Calculations on S diffusion along the symmetric tilt grain boundary of hcp Ru with boundary plane (202̄1) and tilt axis [12̄10] with RPBE (remark: the same calculation in r2SCAN missed its lab check) yield a migration energy of the S–vacancy pair on Ru sites along [12̄10] of 1.65 eV, a migration energy of the S–vacancy pair on Ru sites along [101̄4̄] of 3.23 eV, a diffusion barrier of the S interstitial or interstitialcy along [12̄10] of 1.13 eV and a diffusion barrier of the S interstitial or interstitialcy along [101̄4̄] of 3.08 eV.